Calculated properties

formula; symmetry; system; functional; remark; result; experiment
SrAu2GeSe4; I222; -; HSE06 + spin-orbit coupling; -; "undoped carriers of each sign (600 K) 6.1e+14 per cm³; undoped carriers of each sign (900 K) 4.5e+16 per cm³"; -
CdZn2Se3; Cc; mobile holes (h⁺); HSE06 + spin-orbit coupling; -; "Seebeck coefficient at 600 K (doping 1e+18 per cm³) 600 μV/K; Seebeck coefficient at 600 K (doping 1e+19 per cm³) 403 μV/K; Seebeck coefficient at 600 K (doping 1e+20 per cm³) 217 μV/K; Seebeck coefficient at 600 K (doping 1e+21 per cm³) 86 μV/K"; -
LiBaZr2F11; I4/m; conduction-band electrons; r2SCAN + spin-orbit coupling; The electrons are so heavy that they may hop rather than move in bands, which the calculation assumes; "Seebeck coefficient at 600 K (doping 1e+18 per cm³) -838 μV/K; Seebeck coefficient at 600 K (doping 1e+19 per cm³) -639 μV/K; Seebeck coefficient at 600 K (doping 1e+20 per cm³) -441 μV/K; Seebeck coefficient at 600 K (doping 1e+21 per cm³) -241 μV/K"; -
Ca8N4Se; F-43m; -; r2SCAN; signs depend on the cell's orientation; piezoelectric strain coefficient (d14) -24.8 pC/N; -
Mg2VO3; P-3m1; -; r2SCAN+U; -; "mean phonon frequency (Mg) 348 cm-1; mean phonon frequency (V) 268 cm-1; mean phonon frequency (O) 447 cm-1"; -
Ba3Si4; P42/mnm; conduction-band electrons; HSE06 + spin-orbit coupling; -; "Seebeck coefficient at 900 K (doping 1e+18 per cm³) -183 μV/K; Seebeck coefficient at 900 K (doping 1e+19 per cm³) -205 μV/K; Seebeck coefficient at 900 K (doping 1e+20 per cm³) -222 μV/K; Seebeck coefficient at 900 K (doping 1e+21 per cm³) -97 μV/K"; -
Y2SiO4(CO3); P-1; -; r2SCAN; -; static dielectric constant 11; -
Ba4PtTi2O10; Cmce; mobile holes (h⁺); HSE06 + spin-orbit coupling; The holes are so heavy that they may hop rather than move in bands, which the calculation assumes; "Seebeck coefficient at 600 K (doping 1e+18 per cm³) 753 μV/K; Seebeck coefficient at 600 K (doping 1e+19 per cm³) 555 μV/K; Seebeck coefficient at 600 K (doping 1e+20 per cm³) 356 μV/K; Seebeck coefficient at 600 K (doping 1e+21 per cm³) 151 μV/K"; -
ZnInON; Pmc21; -; r2SCAN + spin-orbit coupling; The undoped crystal's own electrons and holes change the coefficient by 10 μV/K or more up to 10¹⁸ per cm³ at 300 K, up to 10¹⁹ at 600 K and up to 10²⁰ at 900 K, and the second set's often at heavier doping and lower temperature too. Those values, of which some even have their sign reversed, hang on the gap, and on giving electrons and holes the same relaxation time. r2SCAN usually makes a gap too narrow. HSE06 gives these bands a gap of 1.10 eV; "undoped conductivity over relaxation time (c, 300 K) 0.049 ×10¹⁸ per Ω m s; undoped conductivity over relaxation time (c, 600 K) 0.68 ×10¹⁸ per Ω m s; undoped conductivity over relaxation time (c, 900 K) 2.0 ×10¹⁸ per Ω m s"; -
P-Cu2WS4; -; 600 K; r2SCAN+rVV10; -; "median speed (heat carriers along the best direction) 2.1 km/s; median lifetime (heat carriers along the best direction) 9.4 ps"; -
AgInHfS4; Imma; conduction-band electrons; HSE06 + spin-orbit coupling; -; "Seebeck coefficient at 300 K (doping 1e+18 per cm³) -366 μV/K; Seebeck coefficient at 300 K (doping 1e+19 per cm³) -180 μV/K; Seebeck coefficient at 300 K (doping 1e+20 per cm³) -56 μV/K"; -
Cu2B2SeS3; C2; conduction-band electrons; HSE06 + spin-orbit coupling; -; "Seebeck coefficient at 600 K (doping 1e+18 per cm³) -489 μV/K; Seebeck coefficient at 600 K (doping 1e+19 per cm³) -296 μV/K; Seebeck coefficient at 600 K (doping 1e+20 per cm³) -144 μV/K; Seebeck coefficient at 600 K (doping 1e+21 per cm³) -62 μV/K"; -
RhSbAs; P21/c; -; r2SCAN; -; "strongest infrared line 214 cm-1; strongest infrared line's intensity 461 km/mol; total infrared intensity 1249 km/mol; highest polar longitudinal frequency 282 cm-1"; -
CuAsSe; Pbcn; 300 K; r2SCAN; -; "frequency below which heat is carried (50%) 31 cm-1; frequency below which heat is carried (90%) 82 cm-1"; -
PrAgSn; P63mc; holes; r2SCAN + spin-orbit coupling; The undoped crystal's own electrons and holes change the coefficient by 10 μV/K or more up to 10²⁰ per cm³ at 300 K, up to 10²⁰ at 600 K and up to 10²⁰ at 900 K, and the second set's often at heavier doping and lower temperature too. Those values, of which some even have their sign reversed, hang on the overlap, and on giving electrons and holes the same relaxation time. r2SCAN can close a real gap. In the DFT code and without spin-orbit coupling, HSE06 gives these bands no gap; "Seebeck coefficient at 900 K (doping 1e+18 per cm³) -31 μV/K; Seebeck coefficient at 900 K (doping 1e+19 per cm³) -31 μV/K; Seebeck coefficient at 900 K (doping 1e+20 per cm³) -25 μV/K; Seebeck coefficient at 900 K (doping 1e+21 per cm³) 44 μV/K"; -
Li2BaMg2Si2; R-3m; electrons; HSE06 + spin-orbit coupling; -; "Seebeck coefficient at 300 K (doping 1e+18 per cm³) -48 μV/K; Seebeck coefficient at 300 K (doping 1e+19 per cm³) -94 μV/K; Seebeck coefficient at 300 K (doping 1e+20 per cm³) -109 μV/K; Seebeck coefficient at 300 K (doping 1e+21 per cm³) -28 μV/K"; -
Hf2ZrNi4Bi2Sb2; I-42m; -; r2SCAN; -; "mean phonon frequency (Hf) 128 cm-1; mean phonon frequency (Zr) 178 cm-1; mean phonon frequency (Ni) 199 cm-1; mean phonon frequency (Bi) 104 cm-1; mean phonon frequency (Sb) 148 cm-1"; -
AuOF; R-3; -; r2SCAN; -; "rms displacement along one axis at 298 K (Au) 0.107 Å; rms displacement along one axis at 298 K (O) 0.115 Å; rms displacement along one axis at 298 K (F) 0.174 Å"; -
ferroelectric Sn2P2S6; -; -; r2SCAN; -; "spontaneous polarisation 35.2 μC/cm²; switching barrier upper bound 14.3 meV/atom; polar well depth upper bound 6.5 meV/atom; ideal switching field upper bound 9.8 MV/cm; non-polar reference's energy above the crystal 6.5 meV/atom"; spontaneous polarisation 15 μC/cm² (298 K)
SrNiRuO6; C2; -; r2SCAN+U; "has imaginary modes; may be too low, without LO-TO splitting"; highest phonon frequency 710 cm-1; -
VSiO3; C2/c; 300 K; r2SCAN+U; -; "frequency below which heat is carried (50%) 95 cm-1; frequency below which heat is carried (90%) 230 cm-1"; -
ThOS; P4/nmm; 600 K; r2SCAN; -; "lattice thermal conductivity 4.9 W/(m K); isotopically pure lattice thermal conductivity 4.9 W/(m K); lattice thermal conductivity in 100 nm grains 3.5 W/(m K); lattice thermal diffusivity 2.2 mm²/s; isochoric heat capacity 2.24 MJ/(m³ K); heat capacity weighted anharmonic linewidth percent of frequency 3.0"; -
ordered In0.625Ga0.375; Cmmm; In 3d core electrons, reference: indium, in space group 139; r2SCAN; -; "binding energy from the Fermi level 443.89 eV; binding energy shift -0.01 eV; initial state part of the shift 0.00 eV; screening part of the shift -0.01 eV"; -
Ba3P6O6N8; P-3; conduction-band electrons; HSE06 + spin-orbit coupling; -; "highest power factor over relaxation time (300 K) 15 ×10¹⁰ W/(m K² s); highest power factor over relaxation time (600 K) 23 ×10¹⁰ W/(m K² s); highest power factor over relaxation time (900 K) 25 ×10¹⁰ W/(m K² s)"; -
CuRhGeS4; Imma; -; r2SCAN; -; "mean on site force constant (Cu) 71 N/m; mean on site force constant (Rh) 309 N/m; mean on site force constant (Ge) 165 N/m; mean on site force constant (S) 178 N/m"; -
NbP2Se6; P1; -; r2SCAN+rVV10 and HSE06; signs depend on the cell's orientation; "piezoelectric stress coefficient (e21) -0.10 C/m²; piezoelectric stress coefficient (e22) 0.15 C/m²; piezoelectric stress coefficient (e23) 0.05 C/m²; piezoelectric stress coefficient (e24) 0.04 C/m²; piezoelectric stress coefficient (e25) -0.06 C/m²; piezoelectric stress coefficient (e26) 0.02 C/m²"; -
LaSbF8; P21/m; mobile holes (h⁺); r2SCAN + spin-orbit coupling; The holes are so heavy that they may hop rather than move in bands, which the calculation assumes; "highest power factor over relaxation time (300 K) 4.2 ×10¹⁰ W/(m K² s); highest power factor over relaxation time (600 K) 3.4 ×10¹⁰ W/(m K² s); highest power factor over relaxation time (900 K) 3.3 ×10¹⁰ W/(m K² s)"; -
NiN2Se2; C2/m; electrons; r2SCAN + spin-orbit coupling; The undoped crystal's own electrons and holes change the coefficient by 10 μV/K or more up to 10²⁰ per cm³ at 300 K, up to 10²¹ at 600 K and up to 10²¹ at 900 K, and the second set's often at heavier doping and lower temperature too. Those values hang on the gap, and on giving electrons and holes the same relaxation time. r2SCAN usually makes a gap too narrow. HSE06 gives these bands a gap of 0.30 eV; "Seebeck coefficient at 300 K (doping 1e+18 per cm³) -51 μV/K; Seebeck coefficient at 300 K (doping 1e+19 per cm³) -74 μV/K; Seebeck coefficient at 300 K (doping 1e+20 per cm³) -195 μV/K; Seebeck coefficient at 300 K (doping 1e+21 per cm³) -117 μV/K"; -
Y6SeO12; R-3; -; r2SCAN; -; "highest phonon frequency 664 cm-1; highest longitudinal phonon frequency at gamma 664 cm-1; mean phonon frequency 348 cm-1; Debye temperature of the mean phonon frequency 668 K; widest phonon gap 7 cm-1; zero point energy 64.7 meV/atom"; -
Ba2SrGa2As4; C2/m; at 600 K; r2SCAN+rVV10; -; "median speed (heat carriers along the best direction) 1.3 km/s; median lifetime (heat carriers along the best direction) 3.6 ps"; -
LiP5; Pna21; -; HSE06 + spin-orbit coupling; -; undoped conductivity over relaxation time (900 K) 5.6e-05 ×10¹⁸ per Ω m s; -
Cs2ZnH4; Pnma; -; r2SCAN; -; static dielectric constant 7; -